DFT results

compound  case  functional  remark  result
bare Pt(111)  ordered monolayer of the sulfonic acid C10H5F17O3S (R-SO3H → RSO3* + ½ H2, R = 1H,1H,2H,2H-perfluorodecyl), 2.5 molecules per nm², 1 per cell  rev-vdW-DF2  -  gauche defect count of the molecular tails 0 per cell; average number of bonds between adsorbate and surface, N_b 2 per molecule; average distance from the adsorbate's O to the surface Pt atoms it is bonded to 2.19 Å
bare w-ZnO(10-10)  ordered monolayer of the carboxylic acid C12H24O2 (R-COOH → RCOO* + H*, R = undecyl, H* on a surface anion), 2.98 molecules per square nanometre, with 1 in the computational cell  rev-vdW-DF2  -  gauche defect count of the molecular tails 0 per cell; average number of bonds between adsorbate and surface, N_b 2 per molecule; average distance from the adsorbate's O to the surface Zn atoms it is bonded to 2.01 Å
clean (100) facet of TiN  ordered monolayer of the carboxylic acid C12H25NO2 (R-COOH → RCOO* + ½ H2, R = 11-aminoundecyl), 4.48 molecules per square nanometre, with 2 in the computational cell  rev-vdW-DF2  -  gauche defect count of the molecular tails 0 per cell; average number of bonds between adsorbate and surface, N_b 2 per molecule; average distance from the adsorbate's O to the surface Ti atoms it is bonded to 2.08 Å
bare RuAl(110)  ordered monolayer of the sulfonic acid C18H38O3S (R-SO3H → RSO3* + ½ H2, R = octadecyl), 3.99 molecules per nm², 1 per cell  rev-vdW-DF2  r2SCAN+rVV10's magnetism here may be an artefact  gauche defect count of the molecular tails 0 per cell; average number of bonds between adsorbate and surface, N_b 2 per molecule; average distance from the adsorbate's O to the surface Ru atoms it is bonded to 2.13 Å
unmodified nickel (111)  ordered monolayer of the carboxylic acid C12H24O3 (R-COOH → RCOO* + ½ H2, R = 11-hydroxyundecyl), 4.81 molecules per square nanometre, with 1 in the computational cell  rev-vdW-DF2  -  gauche defect count of the molecular tails 0 per cell; average number of bonds between adsorbate and surface, N_b 2 per molecule; average distance from the adsorbate's O to the surface Ni atoms it is bonded to 1.94 Å
unmodified aluminum (111)  ordered monolayer of the thiol C4H10S (R-SH → RS* + ½ H2, R = butyl), 4.15 molecules per square nanometre, with 2 in the computational cell  rev-vdW-DF2  -  gauche defect count of the molecular tails 0 per cell; average number of bonds between adsorbate and surface, N_b 2 per molecule; average distance from the adsorbate's S to the surface Al atoms it is bonded to 2.46 Å
unmodified rhodium (111)  ordered monolayer of the phosphonic acid C11H23O3P (R-PO(OH)2 → RPO3H* + ½ H2, R = undec-10-enyl), 3.22 molecules per square nanometre, with 1 in the computational cell  rev-vdW-DF2  -  gauche defect count of the molecular tails 0 per cell; average number of bonds between adsorbate and surface, N_b 2 per molecule; average distance from the adsorbate's O to the surface Rh atoms it is bonded to 2.12 Å
unmodified niobium (110)  ordered monolayer of the amine C4H11N (R-NH2 → RNH2*, R = butyl), 4.34 molecules per square nanometre, with 1 in the computational cell  rev-vdW-DF2  -  gauche defect count of the molecular tails 0 per cell; average number of bonds between adsorbate and surface, N_b 1 per molecule; N–Nb adsorption bond length (N of the molecule, Nb of the surface) 2.36 Å
unpassivated (0001) face of hexagonal La2O3  ordered monolayer of the carboxylic acid C5H10O2 (R-COOH → RCOO* + H*, R = butyl, H* on a surface anion), 2.99 molecules per square nanometre, with 2 in the computational cell  rev-vdW-DF2  includes a rearrangement of the surface  gauche defect count of the molecular tails 0 per cell; average number of bonds between adsorbate and surface, N_b 4 per molecule; average distance from the adsorbate's O to the surface La atoms it is bonded to 2.78 Å
unmodified silver (111)  ordered monolayer of the carboxylic acid C12H22O2 (R-COOH → RCOO* + ½ H2, R = undec-10-enyl), 4.63 molecules per square nanometre, with 1 in the computational cell  rev-vdW-DF2  -  gauche defect count of the molecular tails 0 per cell; average number of bonds between adsorbate and surface, N_b 3 per molecule; average distance from the adsorbate's O to the surface Ag atoms it is bonded to 2.34 Å
unmodified iridium (111)  ordered monolayer of the amine C4H11N (R-NH2 → RNH2*, R = butyl), 3.93 molecules per square nanometre, with 1 in the computational cell  rev-vdW-DF2  -  gauche defect count of the molecular tails 0 per cell; average number of bonds between adsorbate and surface, N_b 1 per molecule; N–Ir adsorption bond length (N of the molecule, Ir of the surface) 2.18 Å